Calculated properties

Within r2SCAN+rVV10, Ga(NMe2)3 adsorbed on hydroxylated α-Al2O3(0001), with 15.3 bridging OH per nm² (coverage 0.73 per nm², intact) is found to have a Bader charge on the adsorbate (net, positive for electron loss) of 0.05 e and a ΔE_vac on adsorption of 0.28 eV.
The Ir_{Si} defect in 3C-silicon carbide [F-43m, No. 216] (charge +1, no free-carrier scattering, 1e20 defects/cm³) was studied in PBEsol (partly with r2SCAN force constants) + T-matrix and Boltzmann transport (remark: the same calculation in r2SCAN missed its lab check on dopants that give free carriers; from a small supercell, whose images affect the defect strongly), where its average mass-only phonon-defect scattering rate at 2 THz equals 4.4 ns⁻¹, its average mass-only phonon-defect scattering rate at 3 THz equals 68 ns⁻¹, its average mass-only phonon-defect scattering rate at 4 THz equals 790 ns⁻¹, its average mass-only phonon-defect scattering rate at 6 THz equals 110 ns⁻¹, its average mass-only phonon-defect scattering rate at 8 THz equals 64 ns⁻¹ and its average mass-only phonon-defect scattering rate at 12 THz equals 69 ns⁻¹.
Within r2SCAN+rVV10, the ligand transfer O* + SOCl2 → O-SOCl* + Cl*, which hands Cl to a top W atom (originally bonded to 5 O) on clean monoclinic WO3(001) surface (1.08 nm² cell) (remark: not checked against measurements) is found to have an adsorption energy E_ads prior to reaction, with negative values for exothermic adsorption of -0.89 eV and a minimum ΔE_rxn over the sites sampled (separated reactants → product) of -1.11 eV.
Pd on Si's site in diamond cubic Si [Fd-3m] (charge 0, atom: Si with 3 Si at 2.36 to 2.38 Å and 1 Pd at 2.37 Å, 2.4 Å from the defect) was studied in PBEsol ΔSCF on r2SCAN geometries (remark: such values missed their lab check; the ground state's spin is unsure; one k-point can split like atoms by about 0.3 eV; the frozen core may make Si's shifts 10 to 20% too large; less sure, as charge may have moved towards the hole), where its Si 2p core-level binding energy shift from the defect-free crystal equals 0.12 eV.
the surface reaction SiHCl_ads → SiCl_ads + H_ads on single-crystal Mo(111) was studied in harmonic transition-state theory on optB88-vdW//rev-vdW-DF2 (remark: the same calculation in rev-vdW-DF2 missed its lab check on barriers; only an estimate, as no saddle converged; a reactant or product has no intact minimum), where its log₁₀(k_−1/s⁻¹), reverse step, per site with θ = 1 for each reacting adsorbate, T = 300 °C equals 5.7.
Within r2SCAN + T-matrix and Boltzmann transport, the N_{i} defect in cubic boron arsenide (charge +1, no free-carrier scattering, 1e20 defects/cm³) (remark: this method missed its lab check on dopants that give free carriers; rough, as an atom is too loosely held to be harmonic) is found to have a lattice thermal conductivity (LTC) at T = 200 K of 182 W m⁻¹ K⁻¹, a lattice thermal conductivity (LTC) at T = 400 K of 118 W m⁻¹ K⁻¹ and a lattice thermal conductivity (LTC) at T = 600 K of 94.3 W m⁻¹ K⁻¹.
oxygen vacancy near the Al2O3/Al0.25Ga0.75N(0001) interface (1.1 Å into the amorphous Al2O3 from interface 2, the N face, (000-1), of Al0.25Ga0.75N against Al2O3) was studied in r2SCAN (remark: one site in one model; a metastable level in HSE06; the glass itself may hold the carrier; the defect moves or rebonds away from this site; the same calculation in HSE06 missed its lab check), where its thermodynamic charge transition level ε(+1/0) referenced to the Al0.25Ga0.75N valence band maximum equals 0.97 eV.
Within PBEsol with a finer k-mesh on r2SCAN+rVV10 geometries, a shorted capacitor of monoclinic (P21/c) Hf0.5Zr0.5O2 (001) between Si-ended CoSi2(001) electrodes (8 cation planes thick, ordered alloy, clamped to the polar phase's lattice, twofold axis a along the polar phase's long axis, fluorite-type CoSi2 strained to fit the film, abrupt single-domain model) (remark: not checked against measurements; the electrode is strained by up to 5.1%) is found to have an energy relative to the same capacitor with the film in the polar phase of -31 meV per formula unit.
the reactant-side complex (gas-phase oxidative addition, RhCl(CO) + CH3CH2I → Rh(C2H5)ClI(CO)) (triplet) was studied in PW6B95-D3(BJ)//ωB97X-D3(BJ) (remark: not checked against measurements), where its relative enthalpy ΔH at 298 K (isolated reactants taken as zero) equals -70.3 kJ mol⁻¹.
Within r2SCAN+rVV10, the reaction Si-O + H2O → Si-OH + H-O of one molecule with one Si-O bond in glassy SiO2 of low density (at one 1.63 Å bond picked as typical, with the attacked Si bonded to 4 O, and the leaving O to 2 Si at an angle of 136° to the bond) (remark: this method missed its lab check on reaction energies; the glass is a bond-switching model) is found to have an overall reaction energy from the free gas molecule and guest-free glass to the product (negative if downhill) of 0.34 eV.
The reaction Hf(OtBu)4 → Hf(OtBu)3* + OtBu* (Hf(OtBu)4 = tetrakis(tert-butoxo)hafnium) at a full inhibitor layer of acetic acid (bound by AcOH → C2H3O2* + ½ H2; 7.6 per nm²), less one molecule per cell, on clean Ru(0001) surface (1.57 nm² cell, gas at 10 Pa) was studied in transition-state theory on rev-vdW-DF2//r2SCAN+rVV10 (remark: not checked against measurements; from a constrained structure, not a true saddle; the final products' energy is unknown; with estimated vibrations), where its log10 of the site-normalized net reaction rate in s⁻¹ at 150 °C, with competing channels neglected equals -44.7, its log10 of the site-normalized net reaction rate in s⁻¹ at 250 °C, with competing channels neglected equals -37.2 and its log10 of the site-normalized net reaction rate in s⁻¹ at 350 °C, with competing channels neglected equals -32.1.
SiI2CH3 adsorbed on Si-terminated TaSi2(10-12) was studied in r2SCAN+rVV10//rev-vdW-DF2 (remark: the same calculation in rev-vdW-DF2 missed its lab check), where its formation energy referenced to gas-phase CH4, SiH4, HI and H2 equals -2.47 eV.